With DFT-r2SCAN, we obtain for a neutral palladium vacancy in Cu6PdPt [P4/mmm] (32-atom supercell) a density of states within about 0.4 eV of the Fermi level of 0.365 states/eV per atom.

Calculations on B4Ir4Y [P42/n] with DFT (LDA) yield a density of states within about 0.4 eV of the Fermi level of 0.323 states/eV per atom.

With DFT-HSE06, we obtain for Pt9TaY2 [P4/mmm] a density of states within about 0.4 eV of the Fermi level of 0.287 states/eV per atom.

Calculations on Mg5Si3 [I4/mcm] with AM05 yield a density of states within about 0.4 eV of the Fermi level of 0.350 states/eV per atom.

Calculations on AlAs3In5Sb3 [Amm2] with SOGGA11 yield a density of states within about 0.4 eV of the Fermi level of 0.346 states/eV per atom.

Calculations on germanium-site indium in L12 GeNi3 [Pm-3m] (site fraction 1/8) with DFT (LDA) yield a density of states within about 0.4 eV of the Fermi level of 0.808 states/eV per atom.

Calculations on palladium-site platinum in AgCa4Pd [P4/mcc] (site fraction 1/4) with DFT-HSE06 yield a density of states within about 0.4 eV of the Fermi level of 0.558 states/eV per atom.

With MS1, we obtain for vanadium-site zirconium in GeSiTi2V2 [P4mm] (site fraction 1/8) a density of states within about 0.4 eV of the Fermi level of 0.607 states/eV per atom.

Calculations on Sn substituting for Pd in B2 PdAl [Pm-3m] (6.25% Sn) with DFT-PBEsol yield a density of states within about 0.4 eV of the Fermi level of 0.290 states/eV per atom.

Calculations on a neutral scandium antisite on the selenium site (5-fold site) in La3ScSe8Y3 [R-3m] (30-atom supercell) with DFT-PBEsol yield a density of states within about 0.4 eV of the Fermi level of 0.542 states/eV per atom.

With DFT-r2SCAN, we obtain for neutral interstitial indium in In8IrLa2 [P4/mmm] (33-atom supercell) a density of states within about 0.4 eV of the Fermi level of 0.379 states/eV per atom.

Calculations on a neutral tantalum vacancy (site 2 of 3) in C3Ta3W [R3m] (28-atom supercell) with DFT-r2SCAN yield a density of states within about 0.4 eV of the Fermi level of 0.346 states/eV per atom.

With DFT-r2SCAN, we obtain for gold-site indium in A15 AuV3 [Pm-3n] (site fraction 1/8) a density of states within about 0.4 eV of the Fermi level of 1.284 states/eV per atom.

Calculations on CaFeIrP2 [I-4m2] with DFT-PBEsol yield a density of states within about 0.4 eV of the Fermi level of 0.442 states/eV per atom.

With DFT-PBEsol, we obtain for AuInNi2Sb [P3m1] a density of states within about 0.4 eV of the Fermi level of 0.445 states/eV per atom.

With DFT-PBEsol, we obtain for a neutral F vacancy in CsNi2F6 [I41/amd] (36-atom cell) a density of states within about 0.4 eV of the Fermi level of 0.359 states/eV per atom, a spin polarisation near the Fermi level of 1.14 %, a net spin moment of the cell of 13 μB and a largest spin moment on one atom of 1.413 μB.

Calculations on Ba2AgAuO4 [P4/mmm] with GAM yield a density of states within about 0.4 eV of the Fermi level of 0.757 states/eV per atom.

With DFT-HSE06, we obtain for titanium-site platinum (3-fold site) in C2SiTi3 MAX phase (site fraction 1/24) a density of states within about 0.4 eV of the Fermi level of 0.263 states/eV per atom.

With HISS, we obtain for Ag substituting for Pd in PdNi2Sn [P4/mmm] (1 in 8) (remark: doubtful: the average over energy may be far from the value at the Fermi level itself, and can even change the other way) a density of states within about 0.4 eV of the Fermi level of 0.217 states/eV per atom.

Calculations on neutral interstitial palladium in hexagonal PdTe (32-atom supercell) with DFT-r2SCAN yield a density of states within about 0.4 eV of the Fermi level of 0.514 states/eV per atom.

With DFT-HSE06, we obtain for a neutral Mo-on-Al antisite (next to 6 Al, 2 Cu, 2 Mo and 2 W) in WMo3Cu2Al10 [Cmmm] (32-atom cell) a density of states within about 0.4 eV of the Fermi level of 0.212 states/eV per atom.

With DFT-r2SCAN, we obtain for a neutral tantalum antisite on the titanium site in C5Ta3Ti2 [R-3m] (40-atom supercell) a density of states within about 0.4 eV of the Fermi level of 0.284 states/eV per atom.

Calculations on Ca3Pd2Ag7 [C2/m] with DFT-HSE06 yield a density of states within about 0.4 eV of the Fermi level of 0.329 states/eV per atom.

Calculations on Co6Fe4Ni5Pd [P1] with DFT-PBEsol yield a density of states within about 0.4 eV of the Fermi level of 1.166 states/eV per atom, a spin polarisation near the Fermi level of -48.90 % and a largest spin moment on one atom of 2.505 μB.